Calculated properties

rhombohedral MgCdSSe (space group #160) / MACE-MPA-0+D3(BJ) (machine-learned potential) / elastic stiffness coefficient c44: 12.01 GPa